compound; system; method; remark; segregation energy from a substitutional site in bulk Cu (negative if bound) (most stable site) [eV]
W at the Σ11 (332)[1-10] symmetric tilt grain boundary of fcc Cu; 1.20 nm² per solute atom; RPBE; the same calculation in r2SCAN missed its lab check; -0.09